First-principles data

## monoclinic Ga<sub>3</sub>In<sub>4</sub>P<sub>6</sub>As (Cm), +3.38% shear, axes [010] and [100]
DFT-PBEsol results
strain energy: 4.023 meV/atom
σ<sub>shear</sub>: 1.631 GPa

## trigonal GaIn<sub>5</sub>N<sub>6</sub> (P3m1), ε<sub>biax</sub> = +3% in the (0001) plane
GFN1-xTB (tight binding) results
strain energy: 12.13 meV/atom
mean in-plane stress (negative in compression): 3.795 GPa

## HfSnS4 (P3m1), +2.25% shear strain between [1-100] and [11-20]
rev-vdW-DF2 results
strain energy: 1.836 meV/atom
σ<sub>shear</sub>: 1.157 GPa

## rhombohedral B<sub>2</sub>NP (R3m), ε<sub>biax</sub> = +1% in the (0001) plane
GFN1-xTB (tight binding) results
strain energy: 2.530 meV/atom
mean in-plane stress (negative in compression): 4.468 GPa

## rhombohedral TaLaBa<sub>2</sub>O<sub>6</sub> (R-3), biaxially strained by +4.5% in the (0001) plane, cell otherwise fixed
DFT-PBE results
strain energy: 52.01 meV/atom
mean in-plane stress (negative in compression): 9.878 GPa

## ZnBi2O6 (Pmn21), -1.2% uniaxial strain along [010]
DFT-PBE results
strain energy: 0.510 meV/atom
tension-positive uniaxial stress: -0.899 GPa

## trigonal Li<sub>2</sub>SbOF<sub>5</sub> (P3<sub>1</sub>), ε<sub>biax</sub> = -1.6% in the (0001) plane
DFT-PBE results
strain energy: 2.297 meV/atom
mean in-plane stress (negative in compression): -1.416 GPa

## B20 MnSi (P213), +1% biaxial strain in the (001) plane, other dimensions held
PET-OMat-S (machine-learned potential) results
strain energy: 2.732 meV/atom
mean in-plane stress (negative in compression): 3.701 GPa

## monoclinic AlInScN<sub>3</sub> (C2/m), ε<sub>biax</sub> = -3.6% in the (100) plane
SevenNet-l3i5 (machine-learned potential) results
strain energy: 30.01 meV/atom
mean in-plane stress (negative in compression): -12.69 GPa

## tetragonal GaIn<sub>3</sub>Te<sub>4</sub> (I422), uniaxial [001] strain of -2.4%
DFT-PBEsol results
strain energy: 3.244 meV/atom
tension-positive uniaxial stress: -1.459 GPa

## tetragonal TiCa<sub>2</sub>GeN<sub>4</sub> (I-4), uniaxial [100] strain of -1%
DFT-PBEsol results
strain energy: 0.292 meV/atom
tension-positive uniaxial stress: -1.587 GPa

## Al2AsSb (R3m), +1.5% biaxial strain in the (0001) plane, other dimensions held
DFT (LDA) results
remark: doubtful
strain energy: 5.154 meV/atom

## cubic B<sub>4</sub>SbP<sub>3</sub> (P-43m), ε<sub>biax</sub> = +2% in the (110) plane
PET-OMat-S (machine-learned potential) results
strain energy: 10.71 meV/atom
mean in-plane stress (negative in compression): 6.276 GPa

## rhombohedral Co<sub>8</sub>NbTi<sub>3</sub> (R3m), ε<sub>biax</sub> = +1.5% in the (11-20) plane
MACE-MPA-0 (machine-learned potential) results
strain energy: 4.927 meV/atom
mean in-plane stress (negative in compression): 4.102 GPa

## trigonal Mo<sub>3</sub>TaS<sub>5</sub>Se<sub>3</sub> (P3m1), ε<sub>biax</sub> = +2% in the (0001) plane
rev-vdW-DF2 results
strain energy: 10.58 meV/atom
mean in-plane stress (negative in compression): 4.434 GPa

## tetragonal Cd<sub>3</sub>Pb<sub>3</sub>S<sub>2</sub>Se<sub>4</sub> (P4mm), biaxially strained by +1.6% in the (110) plane, cell otherwise fixed
DFT-PBE results
strain energy: 4.328 meV/atom
mean in-plane stress (negative in compression): 1.677 GPa

## tetragonal TiVCN (P4/mmm), +3.6% shear, axes [001] and [110]
GFN1-xTB (tight binding) results
strain energy: 4.275 meV/atom
σ<sub>shear</sub>: 4.290 GPa

## trigonal AlIn<sub>2</sub>Sb<sub>2</sub>As (P3m1), biaxially strained by +2.4% in the (0001) plane, cell otherwise fixed
PET-MAD-S 1.6 (machine-learned potential) results
strain energy: 12.51 meV/atom
mean in-plane stress (negative in compression): 2.586 GPa

## tetragonal niobium phosphide (NbP) (I4<sub>1</sub>md), uniaxial [110] strain of -1%
PET-OMAD-S (machine-learned potential) results
strain energy: 1.699 meV/atom
tension-positive uniaxial stress: -3.418 GPa

## trigonal GaIn<sub>2</sub>Te<sub>2</sub>Se (P3m1), biaxially strained by -4.5% in the (0001) plane, cell otherwise fixed
DFT-PBEsol results
remark: doubtful
strain energy: 42.27 meV/atom

## hexagonal SnGe (P6<sub>3</sub>mc), +1.6% [11-20] uniaxial strain, lateral dimensions fixed
DFT (LDA) results
strain energy: 2.381 meV/atom
tension-positive uniaxial stress: 1.683 GPa

## orthorhombic hafnium orthosilicate (HfSiO<sub>4</sub>) (Cmmm), biaxially strained by +2.4% in the (100) plane, cell otherwise fixed
PET-MAD-S 1.6 (machine-learned potential) results
strain energy: 20.34 meV/atom
mean in-plane stress (negative in compression): 12.83 GPa

## tetragonal SnInAg<sub>6</sub> (P4/mmm), ε<sub>biax</sub> = +3% in the (001) plane
PET-OMat-S (machine-learned potential) results
strain energy: 1.947 meV/atom
mean in-plane stress (negative in compression): 0.467 GPa

## GeSb<sub>2</sub>SeTe<sub>3</sub>, atomically thin sheet, +1.2% equibiaxial in-plane strain
DFT-PBEsol results
strain energy: 1.949 meV/atom
mean normal membrane stress (tension positive): 1.395 N/m

## cubic NbZrPb<sub>2</sub>O<sub>6</sub> (Fm-3m), biaxially strained by +2.4% in the (001) plane, cell otherwise fixed
PET-MAD-S 1.6 (machine-learned potential) results
strain energy: 19.68 meV/atom
mean in-plane stress (negative in compression): 8.945 GPa

## rhombohedral CuAl (R-3m), uniaxial [0001] strain of +2.4%
PET-OMat-S (machine-learned potential) results
strain energy: 5.741 meV/atom
tension-positive uniaxial stress: 5.278 GPa

## γ-indium monoselenide, uniaxial [11-20] strain of +1.6%
PET-OMat-S+D3(BJ) (machine-learned potential) results
strain energy: 1.201 meV/atom
tension-positive uniaxial stress: 0.817 GPa

## tungsten telluride (WTe<sub>2</sub>), atomically thin sheet, +1% equibiaxial in-plane strain
PET-OMAD-S (machine-learned potential) results
strain energy: 2.111 meV/atom
mean normal membrane stress (tension positive): 0.918 N/m

## monoclinic Ag<sub>6</sub>GeCrS<sub>8</sub> (Pm), biaxially strained by +2% in the (010) plane, cell otherwise fixed
PET-OMAD-S (machine-learned potential) results
strain energy: 7.400 meV/atom
mean in-plane stress (negative in compression): 2.657 GPa

## monoclinic ZnMgS<sub>2</sub> (Cm), ε<sub>biax</sub> = +1.2% in the (001) plane
MACE-MPA-0 (machine-learned potential) results
strain energy: 2.162 meV/atom
mean in-plane stress (negative in compression): 1.310 GPa

## MnFe2Ni (C2/m), +1% biaxial strain in the (001) plane
MEAM (force field) results
strain energy: 1.344 meV/atom
mean in-plane stress (negative in compression): 1.766 GPa

## TiO2 (P3221), -0.8% uniaxial strain along [1-100]
DFT (r2SCAN) results
strain energy: 0.247 meV/atom
tension-positive uniaxial stress: -0.402 GPa